According to r2SCAN, a sulfur interstitial defect in orthorhombic Mo2C (dimolybdenum carbide) (space group Pbcn) (a further low-energy position, kick-out configuration with S in place of C and host C off its regular sites, S neighboring 6 Mo and lying 0.06 Å off the closest ideal C site) (remark: rough, from a coarse k-mesh) has a relaxation volume of 15.3 Å³.
According to DD-r2SCAN, a complex of a zinc-on-tin substitution and an oxygen vacancy in rutile tin dioxide (ground-state configuration in each charge state) (remark: not checked against measurements) has a relaxation volume (charge +2, Fermi level at the valence band top) of 1.9 Å³, a relaxation volume (charge +2, Fermi level at the conduction band bottom) of 19.1 Å³, a slope of the formation energy with tensile biaxial strain in the (001) plane (charge +2, Fermi level at the valence band top) of 53 meV/%, a slope of the formation energy with tensile strain under uniaxial stress along [100] (charge +2, Fermi level at the valence band top, minimum over orientations) of -24 meV/% and a slope of the formation energy with tensile strain under uniaxial stress along [100] (charge +2, Fermi level at the valence band top, maximum over orientations) of 46 meV/%.
At the DD-r2SCAN level, a complex of a chlorine-on-carbon substitution and a vanadium-on-silicon substitution in 4H-silicon carbide (space group P63mc) (ground-state configuration in each charge state) (remark: not checked against measurements) shows a relaxation volume (charge +2, Fermi level at the valence band top) of 13.7 Å³, a relaxation volume (charge +2, Fermi level at the conduction band bottom) of 14.6 Å³, a slope of the formation energy with tensile biaxial strain in the (001) plane (charge +2, Fermi level at the valence band top) of -550 meV/% and a slope of the formation energy with tensile strain under uniaxial stress along [100] (charge +2, Fermi level at the valence band top) of -219 meV/%.
At the r2SCAN level, a complex of a boron-on-gallium substitution and a calcium-on-gallium substitution in GaN (gallium nitride) (ground-state configuration in each charge state) (remark: not checked against measurements) shows a relaxation volume (charge 0) of 4.7 Å³, a slope of the formation energy with tensile biaxial strain in the (001) plane (charge 0) of -155 meV/%, a slope of the formation energy with tensile strain under uniaxial stress along [100] (charge 0, minimum over orientations) of -95 meV/% and a slope of the formation energy with tensile strain under uniaxial stress along [100] (charge 0, maximum over orientations) of 33 meV/%.
According to HSE06, a complex of a hafnium-on-silicon substitution and a phosphorus-on-silicon substitution in beta-silicon nitride (ground-state configuration in each charge state) (remark: not checked against measurements) has a relaxation volume (charge -1, Fermi level at the valence band top) of 12.7 Å³, a relaxation volume (charge -1, Fermi level at the conduction band bottom) of 10.5 Å³, a slope of the formation energy with tensile biaxial strain in the (001) plane (charge -1, Fermi level at the valence band top) of -361 meV/%, a slope of the formation energy with tensile strain under uniaxial stress along [100] (charge -1, Fermi level at the valence band top, minimum over orientations) of -356 meV/% and a slope of the formation energy with tensile strain under uniaxial stress along [100] (charge -1, Fermi level at the valence band top, maximum over orientations) of 26 meV/%.
According to r2SCAN, a complex of a magnesium-on-scandium substitution and an oxygen vacancy in cubic scandium oxide (space group Ia-3) (ground-state configuration in each charge state) (remark: not checked against measurements) has a relaxation volume (charge 0) of -1.5 Å³.
At the DD-r2SCAN level, a complex of a phosphorus-on-tellurium substitution and a tellurium vacancy in CdTe (cadmium telluride) (ground-state configuration in each charge state) (remark: not checked against measurements) shows a relaxation volume (charge +1, Fermi level at the valence band top) of 9.1 Å³, a relaxation volume (charge +1, Fermi level at the conduction band bottom) of 22.5 Å³, a slope of the formation energy with tensile biaxial strain in the (001) plane (charge +1, Fermi level at the valence band top, minimum over orientations) of -21 meV/%, a slope of the formation energy with tensile biaxial strain in the (001) plane (charge +1, Fermi level at the valence band top, maximum over orientations) of -13 meV/%, a slope of the formation energy with tensile strain under uniaxial stress along [110] (charge +1, Fermi level at the valence band top, minimum over orientations) of -14 meV/% and a slope of the formation energy with tensile strain under uniaxial stress along [110] (charge +1, Fermi level at the valence band top, maximum over orientations) of -6 meV/%.
According to HSE06, F on O's site next to Ge on Zr's site in monoclinic ZrO2 (space group P21/c) (in its lowest form at each charge) (remark: not checked against measurements) has a relaxation volume (charge +1, Fermi level at the valence band top) of -0.8 Å³, a relaxation volume (charge +1, Fermi level at the conduction band bottom) of -1.4 Å³, a slope of the formation energy with tensile biaxial strain in the (001) plane (charge +1, Fermi level at the valence band top) of 149 meV/% and a slope of the formation energy with tensile strain under uniaxial stress along [100] (charge +1, Fermi level at the valence band top) of 48 meV/%.
According to DD-r2SCAN, a complex of a hafnium-on-aluminum substitution and an aluminum vacancy in θ-alumina (space group C2/m) (ground-state configuration in each charge state) (remark: not checked against measurements) has a relaxation volume (charge -2, Fermi level at the valence band top) of 4.4 Å³, a relaxation volume (charge -2, Fermi level at the conduction band bottom) of -10.1 Å³, a slope of the formation energy with tensile biaxial strain in the (001) plane (charge -2, Fermi level at the valence band top) of 148 meV/% and a slope of the formation energy with tensile strain under uniaxial stress along [100] (charge -2, Fermi level at the valence band top) of -135 meV/%.
According to DD-r2SCAN, a complex of a scandium-on-hafnium substitution and a tungsten-on-hafnium substitution in ordered Hf0.5Zr0.5O2 (space group Pc) (chemically ordered alloy, most stable configuration at every charge state) (remark: not checked against measurements) has a relaxation volume (charge -1, Fermi level at the valence band top) of -1.5 Å³ and a relaxation volume (charge -1, Fermi level at the conduction band bottom) of -3.6 Å³.
According to HSE06, a complex of a lanthanum-on-calcium substitution and a calcium vacancy in cubic CaF2 (calcium fluoride) (space group Fm-3m) (ground-state configuration in each charge state) (remark: not checked against measurements) has a relaxation volume (charge 0) of 16.1 Å³.
According to r2SCAN, diffusion of interstitial chlorine in hexagonal Ti5Si3 (pentatitanium trisilicide) (space group P63/mcm) (highest-lying saddle configuration for diffusion in 3D, chlorine neighboured by 6 Ti and 2 Si, host silicon dislodged from lattice sites) (remark: rough, from a coarse k-mesh) has a relaxation volume of 20.4 Å³.
According to r2SCAN, a complex of a tin-on-silicon substitution and a silicon vacancy in low quartz (silica) (ground-state configuration in each charge state) (remark: depends on the cell's size; not checked against measurements) has a relaxation volume (charge 0) of -5.2 Å³, a slope of the formation energy with tensile biaxial strain in the (001) plane (charge 0) of -52 meV/%, a slope of the formation energy with tensile strain under uniaxial stress along [100] (charge 0, minimum over orientations) of -54 meV/% and a slope of the formation energy with tensile strain under uniaxial stress along [100] (charge 0, maximum over orientations) of 4 meV/%.
At the r2SCAN level, a helium interstitial defect in tetragonal RuO2 (ruthenium dioxide) (space group P42/mnm) (most stable position, He coordination: 6 O + 2 Ru) (remark: run without spin, though r2SCAN would give the crystal moments; rough, from a coarse k-mesh) shows a relaxation volume of 2.2 Å³.
According to r2SCAN, Cr on Ga's site in zinc-blende GaP (space group F-43m) (in its lowest form at each charge) (remark: not checked against measurements) has a relaxation volume (charge +1, Fermi level at the valence band top) of -0.4 Å³, a relaxation volume (charge +1, Fermi level at the conduction band bottom) of -3.5 Å³, a slope of the formation energy with tensile biaxial strain in the (001) plane (charge +1, Fermi level at the valence band top) of 2 meV/% and a slope of the formation energy with tensile strain under uniaxial stress along [110] (charge +1, Fermi level at the valence band top) of 1 meV/%.
According to r2SCAN, the V_Ru–He complex in tetragonal Al3Ru2 (space group I4/mmm) (helium with 9 Al and 5 Ru in its coordination shell) (remark: rough, from a coarse k-mesh) has a relaxation volume of 2.4 Å³.
At the HSE06 level, a complex of a beryllium-on-yttrium substitution and an yttrium vacancy in cubic yttrium oxide (ground-state configuration along the migration path) (remark: the pair may not be bound; a rival form or path lies close; not checked against measurements) shows a relaxation volume (charge -4, Fermi level at the valence band top) of 10.3 Å³ and a relaxation volume (charge -4, Fermi level at the conduction band bottom) of -8.2 Å³.
At the r2SCAN level, interstitial C in V2N (space group P-31m) (another low site, C takes a site of N and pushes that atom out, C next to 6 V, host N displaced off the lattice sites, 0.02 Å from the nearest ideal N site) (remark: rough, from a coarse k-mesh) shows a relaxation volume of 5.2 Å³.
According to DD-r2SCAN, a complex of a fluorine-on-oxygen substitution and a hafnium-on-lanthanum substitution in hexagonal lanthanum oxide (ground-state configuration in each charge state) (remark: not checked against measurements) has a relaxation volume (charge -1, Fermi level at the valence band top) of 0.8 Å³ and a relaxation volume (charge -1, Fermi level at the conduction band bottom) of 0.3 Å³.
At the DD-r2SCAN level, a zirconium substitutional in cubic C (carbon) (space group Fd-3m) (ground-state configuration in each charge state) shows a relaxation volume (charge -1, Fermi level at the valence band top) of 16.6 Å³, a relaxation volume (charge -1, Fermi level at the conduction band bottom) of 15.7 Å³, a slope of the formation energy with tensile biaxial strain in the (001) plane (charge -1, Fermi level at the valence band top, minimum over orientations) of -908 meV/%, a slope of the formation energy with tensile biaxial strain in the (001) plane (charge -1, Fermi level at the valence band top, maximum over orientations) of -783 meV/%, a slope of the formation energy with tensile strain under uniaxial stress along [110] (charge -1, Fermi level at the valence band top, minimum over orientations) of -449 meV/% and a slope of the formation energy with tensile strain under uniaxial stress along [110] (charge -1, Fermi level at the valence band top, maximum over orientations) of -388 meV/%.
At the r2SCAN level, aluminum vacancy (V_Al) diffusion in cubic AuAl2 (purple plague) (space group Fm-3m) (diffusion of the material's own atoms) shows a relaxation volume (in the lowest state) of -2.5 Å³ and a relaxation volume (at the transition state) of 1.2 Å³.
According to DD-r2SCAN, Pd on Ge's site in diamond-cubic Ge (space group Fd-3m) (in its lowest form at each charge) has a relaxation volume (charge +1, Fermi level at the valence band top) of -0.2 Å³, a relaxation volume (charge +1, Fermi level at the conduction band bottom) of 7.5 Å³, a slope of the formation energy with tensile biaxial strain in the (001) plane (charge +1, Fermi level at the valence band top, minimum over orientations) of -34 meV/%, a slope of the formation energy with tensile biaxial strain in the (001) plane (charge +1, Fermi level at the valence band top, maximum over orientations) of 26 meV/%, a slope of the formation energy with tensile strain under uniaxial stress along [110] (charge +1, Fermi level at the valence band top, minimum over orientations) of -60 meV/% and a slope of the formation energy with tensile strain under uniaxial stress along [110] (charge +1, Fermi level at the valence band top, maximum over orientations) of 26 meV/%.
At the DD-r2SCAN level, La on Hf's site next to Si on Hf's site in HfSiO4 (space group I41/amd) (in its lowest form at each charge) (remark: not checked against measurements) shows a relaxation volume (charge -2, Fermi level at the valence band top) of 20.7 Å³ and a relaxation volume (charge -2, Fermi level at the conduction band bottom) of 13.0 Å³.
According to r2SCAN, S on N's site next to a vacancy of N in wurtzite AlN (space group P63mc) (in its lowest form at each charge) (remark: not checked against measurements) has a relaxation volume (charge +1, Fermi level at the valence band top) of 12.2 Å³, a relaxation volume (charge +1, Fermi level at the conduction band bottom) of 18.9 Å³, a slope of the formation energy with tensile biaxial strain in the (001) plane (charge +1, Fermi level at the valence band top) of -123 meV/%, a slope of the formation energy with tensile strain under uniaxial stress along [100] (charge +1, Fermi level at the valence band top, minimum over orientations) of -82 meV/% and a slope of the formation energy with tensile strain under uniaxial stress along [100] (charge +1, Fermi level at the valence band top, maximum over orientations) of -8 meV/%.
At the HSE06 level, a complex of a silver-on-zinc substitution and a nitrogen-on-oxygen substitution in ZnO (zinc oxide) (ground-state configuration in each charge state) (remark: not checked against measurements) shows a relaxation volume (charge +2, Fermi level at the valence band top) of 25.1 Å³, a relaxation volume (charge +2, Fermi level at the conduction band bottom) of 30.3 Å³, a slope of the formation energy with tensile biaxial strain in the (001) plane (charge +2, Fermi level at the valence band top) of -315 meV/%, a slope of the formation energy with tensile strain under uniaxial stress along [100] (charge +2, Fermi level at the valence band top, minimum over orientations) of -94 meV/% and a slope of the formation energy with tensile strain under uniaxial stress along [100] (charge +2, Fermi level at the valence band top, maximum over orientations) of -78 meV/%.
At the r2SCAN level, the V_N–F complex in tetragonal N5Ta4 (space group I4/m) (minimum-energy N position, F coordination: 4 Ta + 12 N) (remark: rough, from a coarse k-mesh) shows a relaxation volume of 6.9 Å³.
At the r2SCAN level, He migration by the interstitial mechanism in WN (space group Pm-3m) (at the highest saddle for diffusion in three dimensions, He next to 6 N, host N displaced off the lattice sites) (remark: rough, from a coarse k-mesh) shows a relaxation volume of 11.6 Å³.
According to r2SCAN, Ga on Ge's site next to a vacancy of O in rutile GeO2 (space group P42/mnm) (in its lowest form at each charge) (remark: not checked against measurements) has a relaxation volume (charge +1, Fermi level at the valence band top) of 3.8 Å³, a relaxation volume (charge +1, Fermi level at the conduction band bottom) of 12.0 Å³, a slope of the formation energy with tensile biaxial strain in the (001) plane (charge +1, Fermi level at the valence band top) of -53 meV/% and a slope of the formation energy with tensile strain under uniaxial stress along [100] (charge +1, Fermi level at the valence band top) of -14 meV/%.
At the r2SCAN level, a nitrogen interstitial defect in trigonal W2C (ditungsten carbide) (space group P-31m) (ground-state site, N displaces host C from its site, 6-fold W coordination, ejected C off the lattice) (remark: rough, from a coarse k-mesh) shows a relaxation volume of 4.0 Å³.
At the HSE06 level, Re on In's site in zinc-blende InP (space group F-43m) (in its lowest form at each charge) shows a relaxation volume (charge 0) of -14.7 Å³, a slope of the formation energy with tensile biaxial strain in the (001) plane (charge 0) of 59 meV/% and a slope of the formation energy with tensile strain under uniaxial stress along [110] (charge 0) of 29 meV/%.
According to DD-r2SCAN, S on As's site next to a vacancy of In in CuAu-I ordered InGaAs2 (space group P-4m2) (an ordered alloy, in its lowest form at each charge) (remark: the spin is unsure; not checked against measurements) has a relaxation volume (charge 0) of -22.3 Å³, a slope of the formation energy with tensile biaxial strain in the (001) plane (charge 0) of 164 meV/%, a slope of the formation energy with tensile strain under uniaxial stress along [100] of the tetragonal cell (charge 0, minimum over orientations) of 49 meV/% and a slope of the formation energy with tensile strain under uniaxial stress along [100] of the tetragonal cell (charge 0, maximum over orientations) of 112 meV/%.
At the r2SCAN level, a copper-on-boron substitution in cubic boron arsenide (ground-state configuration in each charge state) (remark: not checked against measurements) shows a relaxation volume (charge -1, Fermi level at the valence band top) of 11.2 Å³, a relaxation volume (charge -1, Fermi level at the conduction band bottom) of 12.3 Å³, a slope of the formation energy with tensile biaxial strain in the (001) plane (charge -1, Fermi level at the valence band top, minimum over orientations) of -227 meV/%, a slope of the formation energy with tensile biaxial strain in the (001) plane (charge -1, Fermi level at the valence band top, maximum over orientations) of -113 meV/%, a slope of the formation energy with tensile strain under uniaxial stress along [110] (charge -1, Fermi level at the valence band top, minimum over orientations) of -112 meV/% and a slope of the formation energy with tensile strain under uniaxial stress along [110] (charge -1, Fermi level at the valence band top, maximum over orientations) of -55 meV/%.